r²SCAN+rVV10 gives the reaction O-H* + SiMe3(NEt2) → O-SiMe3* + HNEt2 (SiMe3(NEt2) = (diethylamino)trimethylsilane) on amorphous SiO$_2$ with 4.1 OH/nm² (1.45 nm² cell) (remark: one patch of a glass that a learned potential made; the reference surface relaxed to a lower form; the slab has a lower form) a Bader charge on the reacting O atom in the transition state of -1.64 e, a Bader charge on the reacting H atom in the transition state of 0.39 e, a Bader charge on the reacting Si atom in the transition state of 2.99 e and a Bader charge on the reacting N atom in the transition state of -1.16 e. r²SCAN+rVV10 predicts that the reaction O-[C3H7Cl2Si]* + MoCl5 → O-MoCl4* + [C3H7Cl2Si]Cl at a full inhibitor layer of trichloro(propyl)silane (bound by Si(nPr)Cl3 + H* → SiC3H7Cl2* + HCl; 2.7 per nm²) on amorphous Al$_2$O$_3$ with 7.2 OH/nm² (1.11 nm² cell) (remark: one patch of a glass that a learned potential made; the slab has a lower form) has a Bader charge on the reacting O atom in the transition state of -1.26 e, a Bader charge on the reacting Si atom in the transition state of 2.91 e, a Bader charge on the reacting Mo atom in the transition state of 2.19 e and a Bader charge on the reacting Cl atom in the transition state of -0.67 e. r²SCAN+rVV10 gives the reaction RuCpEt(CO)2 → Ru(C5H5)Et(CO)* + CO (RuCpEt(CO)2 = dicarbonyl(cyclopentadienyl)(ethyl)ruthenium) on Cu$_2$O(100) with 5.6 bridging OH/nm² (model of native copper oxide) (1.43 nm² cell) a Bader charge on the reacting O atom in the transition state of -1.17 e, a Bader charge on the reacting Ru atom in the transition state of 0.81 e and a Bader charge on the reacting C atom in the transition state of 1.03 e. r²SCAN+rVV10 predicts that the reaction phenol → OPh* + H* (by O-H scission) on clean Ru(0001) surface (1.01 nm² cell) has a Bader charge on the reacting O atom in the transition state of -1.10 e and a Bader charge on the reacting H atom in the transition state of 0.21 e. r²SCAN+rVV10 predicts that the reaction O-[C3H9Si]* + HfCl4 → O-HfCl3* + [C3H9Si]Cl at a full inhibitor layer of (dimethylamino)trimethylsilane (bound by SiMe3(NMe2) + H* → SiC3H9* + C2H7N; 2.7 per nm²), less one molecule per cell, on amorphous WO3 with 4.1 OH per nm² (a model of tungsten's native oxide) (1.46 nm² cell) (remark: one patch of a glass that a learned potential made) has a Bader charge on the reacting O atom in the transition state of -1.14 e, a Bader charge on the reacting Si atom in the transition state of 2.84 e, a Bader charge on the reacting Hf atom in the transition state of 2.52 e and a Bader charge on the reacting Cl atom in the transition state of -0.65 e. r²SCAN+rVV10 predicts that the reaction O-[C3H9Si]* + HfCl4 → O-HfCl3* + [C3H9Si]Cl at a full inhibitor layer of (dimethylamino)trimethylsilane (bound by SiMe3(NMe2) + H* → SiC3H9* + C2H7N; 3.0 per nm²), less one molecule per cell, on hydroxylated monoclinic ZrO2(-111), with 4.5 bridging OH per nm² (1.33 nm² cell) has a Bader charge on the reacting O atom in the transition state of -1.29 e, a Bader charge on the reacting Si atom in the transition state of 2.88 e, a Bader charge on the reacting Hf atom in the transition state of 2.56 e and a Bader charge on the reacting Cl atom in the transition state of -0.73 e. r²SCAN+rVV10 gives the reaction O-H* + MoCl5 → O-MoCl4* + HCl on beta-Si$_3$N$_4$ (0001) with 6.0 OH and 6.0 NH groups per nm² (1.50 nm² cell) (remark: the slab has a lower form) a Bader charge on the reacting O atom in the transition state of -1.33 e, a Bader charge on the reacting H atom in the transition state of 0.50 e, a Bader charge on the reacting Mo atom in the transition state of 2.18 e and a Bader charge on the reacting Cl atom in the transition state of -0.49 e. r²SCAN+rVV10 predicts that the reaction O-H* + Ru(tmm)(CO)3 → O-Ru(CO)3(tmm·H)* (Ru(tmm)(CO)3 = tricarbonyl(trimethylenemethane)ruthenium) at a full inhibitor layer of ethanol (bound by EtOH + OH* → C2H5O* + H2O; 4.7 per nm²), less one molecule per cell, on amorphous Ta2O5 with 4.7 OH per nm² (1.27 nm² cell) (remark: one patch of a glass that a learned potential made; the slab has a lower form) has a Bader charge on the reacting O atom in the transition state of -1.25 e, a Bader charge on the reacting H atom in the transition state of 0.37 e, a Bader charge on the reacting Ru atom in the transition state of 0.95 e and a Bader charge on the reacting C atom in the transition state of -0.32 e. r²SCAN+rVV10 predicts that the reaction Hf(NMe2)4 → HfC8H24N4(H)* (in which the surface's O-H bond parts, with what it took from the surface in brackets; Hf(NMe2)4 = tetrakis(dimethylamido)hafnium) at a full inhibitor layer of 3-hexyne (bound by hexyne + H* → C6H11*; 2.5 per nm²) on amorphous HfO$_2$ with 6.7 OH/nm² (1.19 nm² cell) (remark: one patch of a glass that a learned potential made) has a Bader charge on the reacting O atom in the transition state of -1.32 e, a Bader charge on the reacting H atom in the transition state of 0.56 e and a Bader charge on the reacting N atom in the transition state of -1.20 e. r²SCAN+rVV10 gives the reaction O-H* + Ru(tmm)(CO)3 → O-Ru(CO)3(tmm·H)* (Ru(tmm)(CO)3 = tricarbonyl(trimethylenemethane)ruthenium) at a full inhibitor layer of pyridine (bound by pyridine + H* → C5H6N*; 1.4 per nm²), less one molecule per cell, on amorphous TiO$_2$ with 4.1 OH/nm² (1.46 nm² cell) (remark: one patch of a glass that a learned potential made) a Bader charge on the reacting O atom in the transition state of -1.19 e, a Bader charge on the reacting H atom in the transition state of 0.57 e, a Bader charge on the reacting Ru atom in the transition state of 0.93 e and a Bader charge on the reacting C atom in the transition state of -0.13 e. r²SCAN+rVV10 gives the reaction O-H* + GeH4 → O-GeH3* + H2 on a-Si$_2$N$_2$O surface with 1.7 NH$_2$ nm⁻², 3.4 OH nm⁻² and 3.4 NH nm⁻² (1.18 nm² cell) (remark: one patch of a glass that a learned potential made; the slab has a lower form) a Bader charge on the reacting O atom in the transition state of -1.60 e and a Bader charge on the reacting Ge atom in the transition state of 1.56 e.